Calculated properties

cubic Al3GaSb4 in P-43m, neutral antisite Sb on the Al sublattice, 32-atom cell | PBEsol | average nearest-neighbor outward relaxation at the defect site: 0.259 Å | largest host-atom relaxation distance: 0.259 Å
trigonal Ge2SeSnTe2 in P3m1, neutral antisite Se on the Ge sublattice (next to 6 Te), 24-atom cell | LDA | average nearest-neighbor outward relaxation at the defect site: 0.049 Å | largest host-atom relaxation distance: 0.182 Å